1. an O vacancy near the interface of amorphous Al2O3 on amorphous InGaZnO4, 0.6 Å into the amorphous Al2O3 from interface 1, total charge +2, reaction: H in the O vacancy + H on a nearby anion → the vacancy + H2: DFT-r2SCAN (remark: one path at one site in one model; not checked against measurements) forward reaction barrier 1.33 eV, reverse reaction barrier 0.64 eV, reaction energy 0.69 eV
2. Si-terminated IrSi(011) slab with Mo substituted at one Si site 1.5 Å below the surface, axis convention b < a < c: rev-vdW-DF2 (remark: this method missed its lab check on pure metals; a whole plane shifted sideways, so it may depend on the slab's size) Mo-for-Si substitution energy vs. solid molybdenum and silicon 2.05 eV
3. wurtzite GaN (P6<sub>3</sub>mc), H–N defect pair (H<sub>i</sub>–N<sub>i</sub>), global-minimum configuration found for each charge state: DFT-HSE06 (remark: the pair may not be bound; not checked against measurements) Fermi level above E<sub>V</sub> at which the stable charge state changes between +2 and +1, for a hydrostatic volume change of -1.5% 0.022 eV, Fermi level above E<sub>V</sub> at which the stable charge state changes between +2 and +1, for a hydrostatic volume change of +1.5% 0.088 eV, CTL (+2/+1) referenced to the valence band edge, +2% in-plane biaxial strain on (001) 0.129 eV, ε(+2/+1) − E<sub>VBM</sub> for the lowest-energy orientation under [100] uniaxial stress at +1% strain 0.067 eV
4. gaseous RuBr2(CO), name: dibromo(carbonyl)ruthenium: PBE0-D3(BJ)//ωB97X-D3(BJ) (remark: the singlet is spin-contaminated, so the true gap may differ much) singlet–triplet electronic energy gap (E<sub>S</sub> − E<sub>T</sub>) 0.26 eV
5. the gas-phase reaction WCl5 + Si(OCH3)(OSiH3)3 → W(CH3O)Cl4 + SiCl(OSiH3)3, second reactant: a molecular model of a methoxy group; surface modeled: silica: CCSD(T)//ωB97X-D3(BJ) (remark: not checked against measurements; strong spin-orbit coupling is left out) ΔH<sub>r</sub>(T = 298 K) -28.4 kJ mol⁻¹
6. SnO<sub>2</sub> (P42/mnm) at a substitutional Mo doping level of 5.7×10²⁰/cm³ (2.08% of Sn positions), without spin-orbit coupling, periodic arrangement of neutral dopant atoms, undoped bulk r2SCAN cell dimensions: DFT-r2SCAN (remark: not checked against measurements; dopant states pin the Fermi level, so the carrier count is an estimate) electron–dopant coupling strength (RMS matrix element × cell volume, Δk = 0.57 Å⁻¹, 1.07 eV from the CB edge) 76 eV Å³
7. SiCl<sub>2</sub>I<sub>2</sub>(ads) → SiClI<sub>2</sub>(ads) + Cl(ads) on Si-terminated tetragonal MoSi<sub>2</sub>(112): harmonic transition-state theory on RPBE//rev-vdW-DF2 (remark: an adsorbate has partly split; the path may rise further; the barrier may be far too high, as the path may not begin at the reactant's lowest pose; only an estimate, as no saddle converged; the reactant is unbound in this method, so this means little) log10 k<sub>fwd</sub> (s⁻¹) at 200 °C 10.3, log10 k<sub>fwd</sub> (s⁻¹) at 300 °C 10.7, log10 k<sub>fwd</sub> (s⁻¹) at 400 °C 11.1
8. Al-Nb co-doped m-ZrO<sub>2</sub> (P21/c), 12.5 cat% Al and 12.5 cat% Nb, zero stress, one Zr<sub>24</sub>Al<sub>4</sub>Nb<sub>4</sub>O<sub>64</sub> special quasirandom structure (SQS): DFT-r2SCAN mean static k value at fixed strain 21.2, smallest principal static relative permittivity, strain-clamped 17.4, median principal value of the static relative permittivity tensor, constant strain 21.8, largest principal static dielectric constant at fixed strain 24.3
9. the reaction SiH2Cl* → SiH2* + Cl* on Si-terminated NbSi2(10-12): rev-vdW-DF2 transition-state Si–Cl bond length for the bond being broken 2.25 Å, magnitude of the imaginary frequency at the transition state in the rigid-slab approximation 27 1/cm, net Bader charge of the adsorbate at the transition state -0.52 e, ZPE correction to E<sub>a</sub>,fwd 0.02 eV
10. clean (100) surface of silicon with p(2×2) ordering of buckled dimers, adsorbed product of the step HfCl4 → HfCl3* + Cl*, at a coverage of 0.85/nm²: r2SCAN on r2SCAN+rVV10 geometries (remark: the product may have lower forms) ΔVL on adsorption with respect to the adsorbate-free substrate 0.49 eV
11. amorphous Ga<sub>2</sub>O<sub>3</sub>, Ga atom (bonded to 5 O; 2.55 Å from the defect) at interstitial H (charge -1; as a hydroxyl; nearest metals Ga at 2.4 Å, Ga at 2.6 Å, Ga at 2.7 Å, Ga at 2.8 Å and Ga at 2.9 Å): HSE06 on r2SCAN geometries (remark: such values missed their lab check; a learned potential made the glass; metals trap two of the electrons, and in HSE06 such forms are almost never as stable as charge +1; includes a lasting rearrangement of the glass) gallium-71 quadrupolar coupling C_Q 6.1 MHz
12. the gas-phase dissociation RuH2⁻ → RuH + H⁻: ωB97M-V//ωB97X-D3(BJ) (remark: not checked against measurements) fragmentation energy at 0 K 2.92 eV
13. monoclinic HfO2 (P21/c), C on O's site next to N on O's site, charge 0, spin 1/2, on the O site with 4 Hf at a mean 2.20 Å and the O site with 3 Hf at a mean 2.08 Å, about C1 symmetry, nucleus: C with 1 N at 1.46 Å and 3 Hf at 2.14 to 2.31 Å, part of the defect and with the most spin: DFT-HSE06 (remark: this charge is never the stable one) ¹³C isotropic hyperfine parameter a<sub>iso</sub> 57.9 MHz, ¹³C anisotropic hyperfine parameter b (A∥ = a + 2b) 51.4 MHz, net unpaired spin inside the atomic Voronoi polyhedron 0.595 electrons, integrated s spin density inside the atomic PAW sphere 0.018 electrons, atomic p spin population ρ<sub>p</sub> (PAW sphere) 0.278 electrons
14. amorphous Al2O3 with 7.2 OH per nm², HfCl4 adsorbed on a full inhibitor layer of bis(dimethylamino)dimethylsilane (bound by SiMe2(NMe2)2 + H* → SiC4H12N* + C2H7N; 1.8 per nm²), less one molecule per cell,, 1.11 nm² cell: transition-state theory on optB88-vdW//r2SCAN+rVV10 (remark: not checked against measurements; one patch of a glass that a learned potential made; the slab has a lower form; with estimated vibrations) molecular desorption activation energy from the local Arrhenius slope at 250 °C 2.42 eV, decadic logarithm of the molecular desorption rate constant in s⁻¹ at 150 °C -11.8, decadic logarithm of the molecular desorption rate constant in s⁻¹ at 250 °C -6.3, decadic logarithm of the molecular desorption rate constant in s⁻¹ at 350 °C -2.6
15. the gas-phase dissociative ionization e⁻ + GaClBr → GaCl + Br⁺ + 2 e⁻: CCSD(T)//ωB97X-D3(BJ) (remark: not checked against measurements) thermodynamic threshold (T = 0 K) 13.09 eV
16. amorphous In-Ga-Zn oxide (In:Ga:Zn = 4:1:1), Zn atom (bonded to 4 O; 3.21 Å from the defect) at an O vacancy (charge +2; the missing O was bonded to 1 In, 1 Ga and 2 Zn; nearest metals In at 2.3 Å, Zn at 2.4 Å, Zn at 2.5 Å, Ga at 3.1 Å and Zn at 3.2 Å): LAK on r2SCAN geometries (remark: such values missed their lab check; a learned potential made the glass; includes a lasting rearrangement of the glass) ⁶⁷Zn NMR quadrupolar coupling parameter C_Q -30.8 MHz
17. interstitial H in amorphous In-Zn oxide (In:Zn = 5:1), 174-atom sample no. 7: DD-PBE0 (remark: a learned potential made the glass; not checked against measurements) E<sub>CBM</sub> − ε(+1/-1) for the lowest-energy site at each q (hydride only at q = -1) -1.01 eV, thermodynamic (+1/-1) level measured downwards from the conduction band minimum, with the site optimized separately for each charge state -0.81 eV
18. amorphous Si3N4 with 4.3 F and 4.3 NH per nm²: r2SCAN+rVV10 (remark: one small patch, and a learned potential made the glass; the surface is metastable, as it has a lower form; a thin slab's edges, which may be those of its other face) valence band maximum relative to vacuum -6.22 eV, vacuum-aligned conduction band minimum -2.17 eV
19. Li + Si system (two neutral atoms in free space), lowest of the calculated electronic states: scalar-relativistic r2SCAN highest occupied molecular orbital (HOMO) energy at r = 2 Å -4.35 eV
20. α-quartz SiO<sub>2</sub> (P3<sub>2</sub>21), C–P defect pair (C<sub>Si</sub>–P<sub>Si</sub>), charge 0, spin 1/2, about C1 symmetry, nucleus: Si with 4 O at 1.61 to 1.63 Å, 2.7 Å from the atom with the most spin: DFT-HSE06 (remark: this charge is never the stable one; the isotropic part lacks core polarization) ²⁹Si Fermi contact term -4.45 MHz, anisotropic part b of the silicon-29 hyperfine interaction (where A∥ = a + 2b) -1.42 MHz
21. V_N near the interface of SiO<sub>2</sub> and Si<sub>3</sub>N<sub>4</sub>, with SiO<sub>2</sub> on top, interface 1, depth 0.7 Å into a-Si<sub>3</sub>N<sub>4</sub>, 3 silicon neighbors: DFT-r2SCAN (remark: one site in one model; shallow levels aren't counted; the defect moves or rebonds away from this site) stable defect charge at E<sub>F</sub> − E<sub>V</sub> = 0, with E<sub>V</sub> that of a-Si<sub>3</sub>N<sub>4</sub> 1 e, stable defect charge for the Fermi level at the bottom of the conduction band of amorphous Si<sub>3</sub>N<sub>4</sub> -1 e
22. hydrolytic scission of the Si–N linkage of Si(OSiH<sub>3</sub>)<sub>2</sub>(NH<sub>2</sub>)-NHSiH<sub>3</sub>, a molecular model of silicon oxynitride, facilitated by H<sub>3</sub>PO<sub>4</sub> in aqueous medium, 3 extra explicit H2O, [etchant] = 1 M, associative pathway: LC-ωPBE-D3(BJ)/SMD//B3LYP-D4 (remark: this method missed its lab check) relative Gibbs energy of the pre-reactive complex (25 °C, separated reactants as zero) 1.0 kJ mol⁻¹, Gibbs free energy change at 25 °C from the separated reactants to transition state 1 (Si-O bond-forming step) 13.9 kJ mol⁻¹, ΔG of the first intermediate (adduct) vs. separated reactants at 25 °C -30.0 kJ mol⁻¹, relative Gibbs energy of TS2 (hydrogen transfer, 25 °C, separated reactants as zero) 8.5 kJ mol⁻¹, G(INT2, adduct) − G(separated reactants) at 25 °C -25.8 kJ mol⁻¹, free-energy change at 25 °C on going from the isolated reactants to the third transition state (formation of the Si-O bond) 2.1 kJ mol⁻¹
23. HfZrO<sub>4</sub> (Pc), Ga–vacancy defect pair (Ga<sub>Hf</sub>–V<sub>O</sub>), polar orthorhombic phase, Hf and Zr in alternate (001) planes, charge +1, on the O site with 2 Hf at 2.04 to 2.14 Å and 1 Zr at 2.17 Å, atom: O with 1 Ga at 1.96 Å, 2 Zr at 2.20 to 2.33 Å and 1 Hf at 2.44 Å, 2.0 Å from the defect: HSE06 ΔSCF on r2SCAN geometries (remark: such values missed their lab check) O 1s core-level shift relative to the same site in the perfect crystal 0.21 eV, O 1s core-level shift with respect to the site-averaged pristine bulk value 0.45 eV
24. Hf + Au system (two neutral atoms in free space), lowest-energy state found, with respect to the isolated atoms: scalar-relativistic MP2 (remark: not checked against measurements; lacks spin-orbit coupling, which matters here) interaction energy at a separation of 1.1 Å 181.9 eV, interaction energy at a separation of 1.2 Å 113.2 eV, interaction energy at a separation of 1.3 Å 70.83 eV, interaction energy at a separation of 1.4 Å 44.19 eV, interaction energy at a separation of 1.6 Å 16.40 eV, interaction energy at a separation of 1.8 Å 4.469 eV
25. CHCHCHCHCH adsorbed on TiN(100) exposing both N and Ti atoms: RPBE//rev-vdW-DF2 (remark: the same calculation in rev-vdW-DF2 missed its lab check) formation energy relative to CH<sub>4</sub>(g) and H<sub>2</sub>(g) 8.41 eV
26. amorphous InGaZnO4, O atom (bonded to 1 In and 3 Zn; 2.84 Å from the defect) at an O vacancy holding one H (charge +1; as H on metal; the missing O was bonded to 1 Ga and 2 Zn; nearest metals Zn at 1.9 Å, Zn at 2.1 Å, Ga at 2.1 Å, Zn at 2.8 Å and In at 3.3 Å): DFT-r2SCAN (remark: such values missed their lab check; a learned potential made the glass; includes a lasting rearrangement of the glass) ¹⁷O NMR quadrupolar coupling parameter C_Q -1.39 MHz, asymmetry η<sub>Q</sub> of the quadrupole coupling tensor 0.86
27. zinc blende GeSi, Si-site Ni (Ni<sub>Si</sub>), ordered structure, neutral charge state: PBEsol (partly with r2SCAN force constants) + T-matrix and Boltzmann transport (remark: the same calculation in r2SCAN missed its lab check; rough, as its electronic state depends on the k-points; the real, disordered material conducts heat much less well; the force constants are rough; sensitive to a small gap between the defect's levels) threshold defect concentration (10% decrease in lattice thermal conductivity κ<sub>lat</sub>, 300 K) 5.7e+17 cm^-3, threshold defect concentration (50% decrease in lattice thermal conductivity κ<sub>lat</sub>, 300 K) 1.3e+19 cm^-3
28. greenockite (CdS), S-site H (H<sub>S</sub>): r2SCAN+rVV10 nearest-neighbour H–Cd distance, charge state +1 1.92 Å, off-center displacement of H (charge state +1) 0.68 Å, nearest-neighbour H–Cd distance, charge state -1 1.80 Å, off-center displacement of H (charge state -1) 1.64 Å
29. Mo<sub>5</sub>SiB<sub>2</sub> (I4/mcm), r2SCAN lattice parameters and atomic positions: HSE06 + Boltzmann transport with a constant mean free path (remark: not checked against measurements) relative resistivity change in a transverse magnetic field (orbital effect, averaged over three axes, B times mean free path of 100 T nm) 4.0 %, relative resistivity change in a transverse magnetic field (orbital effect, averaged over three axes, B times mean free path of 1000 T nm) 58 %, relative resistivity change from orbital motion in a longitudinal magnetic field, averaged over three axes at Bℓ = 100 T nm 1.9 %, relative resistivity change from orbital motion in a longitudinal magnetic field, averaged over three axes at Bℓ = 1000 T nm 22 %
30. the gas-phase reaction TaI2 → TaI + I: a collision-limit estimate on PBE0-D3(BJ) (remark: not checked against measurements; a ground state's spin is unsure; spin-orbit coupling is treated only roughly) upper-limit estimate of log10(k<sub>∞</sub> / s⁻¹) at T = 200 °C -27.9, upper-limit estimate of log10(k<sub>∞</sub> / s⁻¹) at T = 300 °C -20.2, upper-limit estimate of log10(k<sub>∞</sub> / s⁻¹) at T = 400 °C -14.8
31. [SnCl<sub>3</sub>(OH)(H<sub>2</sub>O)<sub>2</sub>] (solvent: water), singlet with an octahedral ligand arrangement: ωB97M-V/SMD//B3LYP-D4 with no outer waters highest occupied molecular orbital (HOMO) energy -10.728 eV, LUMO energy (may be a diffuse state) -0.415 eV, Gibbs energy of solvation in a continuum solvent -137.1 kJ mol⁻¹, total dipole moment 13.04 D
32. Al substituting for Sc at the coincidence interface of Al3Sc(111) with Si-terminated 3C-SiC(111), one antisite atom per 1.16 nm², matched at 4:13 surface cells, rotated by 13.9°, SiC strained by 4.1% and 4.1%: DFT-r2SCAN (remark: not checked against measurements; an idealized interface, with no sites tried inside the SiC) E<sub>seg</sub>,min (from a substitutional site in bulk Al<sub>3</sub>Sc, negative if bound) -1.34 eV